At the LDA level, a sheet of Ge6Te5S shows a ΔE_mix vs. isostructural 2D GeTe and 2D GeS of 15.68 meV per atom.
According to LDA, a free-standing 2D crystal of Ge₂TeS has a ΔE_mix vs. isostructural 2D GeTe and 2D GeS of 30.00 meV per atom.